Simulation summary

Q: What does r²SCAN give for Cr2TiB4 (Immm)?
A: The N_3d(EF) of Ti in states/(eV·Ti atom) is 0.59, the N_3d(EF) of Cr in states/(eV·Cr atom) is 1.22 and the N_2p(EF) of B in states/(eV·B atom) is 0.093.

Q: What does r²SCAN give for Hf3FeRh2GaAl2 (Imm2)?
A: The N_5d(EF) of Hf in states/(eV·Hf atom) is 0.41, the N_3d(EF) of Fe in states/(eV·Fe atom) is 0.74, the N_4d(EF) of Rh in states/(eV·Rh atom) is 0.31, the N_4s(EF) of Ga in states/(eV·Ga atom) is 0.024, the N_4p(EF) of Ga in states/(eV·Ga atom) is 0.20 and the N_3p(EF) of Al in states/(eV·Al atom) is 0.22.

Q: What does r²SCAN give for SnZr4 (Imma)?
A: The N_4d(EF) of Zr in states/(eV·Zr atom) is 0.96, the N_5s(EF) of Sn in states/(eV·Sn atom) is 0.023 and the N_5p(EF) of Sn in states/(eV·Sn atom) is 0.22.

Task: estimate the r²SCAN result for Zn7AuBa2 (P-4m2).
Answer: N_5d(EF) of Ba in states/(eV·Ba atom) 1.11, N_5d(EF) of Au in states/(eV·Au atom) 0.058 and N_3d(EF) of Zn in states/(eV·Zn atom) 0.006

Q: What does r²SCAN give for Ga3Ti4Zr2C3 (C2/c)?
A: The N_4d(EF) of Zr in states/(eV·Zr atom) is 0.68, the N_3d(EF) of Ti in states/(eV·Ti atom) is 0.60, the N_4s(EF) of Ga in states/(eV·Ga atom) is 0.035, the N_4p(EF) of Ga in states/(eV·Ga atom) is 0.17 and the N_2p(EF) of C in states/(eV·C atom) is 0.050.

Task: estimate the r²SCAN result for Rh8Ru2V (C2/m).
Answer: N_3d(EF) of V in states/(eV·V atom) 1.01, N_4d(EF) of Ru in states/(eV·Ru atom) 1.31 and N_4d(EF) of Rh in states/(eV·Rh atom) 0.87

Q: What does r²SCAN give for CeMg2Si2-type Pd2BaAs2?
A: The N_5d(EF) of Ba in states/(eV·Ba atom) is 0.20, the N_4d(EF) of Pd in states/(eV·Pd atom) is 0.19, the N_4s(EF) of As in states/(eV·As atom) is 0.027 and the N_4p(EF) of As in states/(eV·As atom) is 0.28.

Q: What does r²SCAN give for CaAu6In (Amm2)?
A: The N_3d(EF) of Ca in states/(eV·Ca atom) is 0.26, the N_5d(EF) of Au in states/(eV·Au atom) is 0.087, the N_5s(EF) of In in states/(eV·In atom) is 0.16 and the N_5p(EF) of In in states/(eV·In atom) is 0.38.

Q: What does r²SCAN give for CeRu3Si2 (P6/mmm)?
A: The N_5d(EF) of Ce in states/(eV·Ce atom) is 0.59, the N_4f(EF) of Ce in states/(eV·Ce atom) is 2.13, the N_4d(EF) of Ru in states/(eV·Ru atom) is 0.66 and the N_3p(EF) of Si in states/(eV·Si atom) is 0.19.

Q: What does r²SCAN give for SnCuLu (P6_3mc)?
A: The N_5d(EF) of Lu in states/(eV·Lu atom) is 0.21, the N_4f(EF) of Lu in states/(eV·Lu atom) is 0.00, the N_3d(EF) of Cu in states/(eV·Cu atom) is 0.038, the N_5s(EF) of Sn in states/(eV·Sn atom) is 0.004 and the N_5p(EF) of Sn in states/(eV·Sn atom) is 0.076.

Task: estimate the r²SCAN result for Al5Ta2Ge5 (Cmcm).
Answer: N_5d(EF) of Ta in states/(eV·Ta atom) 0.26, N_3p(EF) of Al in states/(eV·Al atom) 0.10, N_4s(EF) of Ge in states/(eV·Ge atom) 0.029 and N_4p(EF) of Ge in states/(eV·Ge atom) 0.16

Q: What does r²SCAN give for Co2TaMg (P4/mmm)?
A: The N_5d(EF) of Ta in states/(eV·Ta atom) is 0.29 and the N_3d(EF) of Co in states/(eV·Co atom) is 0.35.